DFT results

r2SCAN+rVV10 gives Na2Pt(OH)6 in P-3 a C11 of 73.5 GPa, a C12 of 25.3 GPa, a C13 of 23.1 GPa, a C33 of 60.3 GPa, a C44 of 24.1 GPa and a C14 of 0.7 GPa.

r2SCAN predicts that RbBS3 in P2_1/c has a C46 of -0.5 GPa.

r2SCAN+rVV10 predicts that AgBrF3 in P1 has a cell volume per atom of 18 Å³/atom.

r2SCAN gives Fe4B3 in C2/c a calculated band gap Eg of 0.0 eV.

r2SCAN predicts that Ca2NiAuN in P4/mmm has an interband imaginary permittivity ε″ at 0.5 eV of 40, an interband imaginary permittivity ε″ at 0.75 eV of 24, an interband imaginary permittivity ε″ at 1 eV of 13, an interband imaginary permittivity ε″ at 1.25 eV of 10, an interband imaginary permittivity ε″ at 1.5 eV of 11 and an interband imaginary permittivity ε″ at 2 eV of 12.

r2SCAN predicts that ordered Sr0.25Ca0.75 in Pmm2 has a worst-axis ρ0λ of 85.7 ×10⁻¹⁶ Ω m² and a charge-current spin polarization Pj of -52 %.

r2SCAN predicts that Mg3Au2Ga in Immm has a nearest-neighbour bond length d(Mg–Au) of 2.72 Å and a nearest-neighbour bond length d(Au–Ga) of 2.74 Å.

r2SCAN+U+rVV10 gives CsMn4Cl9 in I4_1/a an E_hull of 0.0 meV/atom and a ρ of 3.23 g cm⁻³. Measurements on it find a density of 3.22 g/cm³ (X-ray density).

r2SCAN predicts that Y3Ni3Al in Cmcm has a nearest-neighbour bond length d(Ni–Al) of 2.47 Å, a distance between nearest nickel atoms of 2.47 Å and a nearest-neighbour bond length d(Y–Ni) of 2.84 Å.

r2SCAN predicts that Sr2Pt3Al4Si in P-4m2 has an unscreened intraband plasma energy of 4.91 eV, a minimum unscreened ħω_p over polarizations of 2.25 eV, a lowest plasmon excitation energy of 14.18 eV, a plasmonic quality factor −ε1/ε2 at 633 nm of 0.51, a solar energy absorption of an opaque layer of 33 % and a fraction of daylight transmitted by a 10-nm-thick film of 27 %.

r2SCAN+U shifted to the HSE06 gap gives Li3FeV(P2O7)2 in P1 a refractive index at 589 nm in a direction 54° from the a axis of 1.61, a refractive index at 589 nm in a direction 49° from the a axis of 1.64 and a refractive index at 39° from [001] at a wavelength of 589 nm of 1.66.

r2SCAN predicts that Zr4CuSnC2 in P-6m2 has a cell volume per atom of 17 Å³/atom.

r2SCAN predicts that Ta3GaC in Cmcm has a N(EF) of 0.38 per eV per atom.

r2SCAN predicts that Pd2CuAg in P4/mmm has a reflectivity (450 nm) of 51 %, a reflectivity (550 nm) of 58 %, a reflectivity (633 nm) of 63 % and a reflectivity (650 nm) of 63 %.

r2SCAN shifted to the HSE06 gap gives Ca2AgSbO6 in P2_1/m a refractive index in the long-wavelength limit of 2.40, a clamped-ion dielectric permittivity ε(∞) of 5.78, a refractive index n (λ = 589 nm) of 3.04, a double refraction at long wavelengths of 0.767, a birefringence at 589 nm of 1.848 and an E_onset (direct absorption, α = 1/μm) of 1.78 eV.

r2SCAN gives La2Pd4Al3Sn in P-4m2 an average partial charge on lanthanum by Bader partitioning of 1.59 e, an average partial charge on palladium by Bader partitioning of -1.82 e, an average partial charge on aluminum by Bader partitioning of 1.36 e and an average partial charge on tin by Bader partitioning of 0.01 e.

r2SCAN gives SrPrIO6 in P-31c an electron mass m* in the basal (ab) plane of 0.69 m_0 and a me*[001] of 0.79 m_0.

r2SCAN gives Bi4Mg(P2O7)4 in P1 a nearest-neighbour bond length d(P–O) of 1.50 Å, a nearest-neighbour bond length d(Mg–O) of 1.93 Å and a nearest-neighbour bond length d(Bi–O) of 2.13 Å.

r2SCAN+rVV10 gives K3TlCe3S8 in R-3m a magnetic moment per atom of 0.0 μ_B/atom.

r2SCAN+rVV10 predicts that Ca8Bi4H2O in I4/mmm has an average partial charge on calcium by Bader partitioning of 1.40 e, an average partial charge on bismuth by Bader partitioning of -2.00 e, an average partial charge on oxygen by Bader partitioning of -1.56 e and an average partial charge on hydrogen by Bader partitioning of -0.81 e.

r2SCAN+rVV10 gives Ti(H2PO4)(PO4) in P21/c a Vzz at the Ti nucleus of 1.53 ×10²¹ V/m², a Ti-site field-gradient asymmetry parameter of 0.81, a Ti quadrupolar coupling magnitude of 9.16 MHz and a highest nuclear quadrupole resonance frequency of titanium of 1.83 MHz.

HSE06 gives Rb3MgNi2F9 in P-3m1 a calculated band gap Eg of 6.4 eV.

r2SCAN+rVV10 predicts that CsTlGeBr2Cl2 in I4mm has an E_hull of 42 meV/atom, a cohesive energy Ec of 3.11 eV per atom, a ρ of 4.62 g cm⁻³ and a spin-orbit-corrected formation energy per atom of -1.259 eV per atom.

r2SCAN+rVV10 predicts that Ba2NiCuSb2 in P-6m2 has a N(EF) of 0.50 per eV per atom.